Calculated properties

According to r2SCAN, tetragonal BaWO4 (barium tungstate) (space group I41/amd, No. 141) has a highest polar longitudinal frequency of 913 cm-1.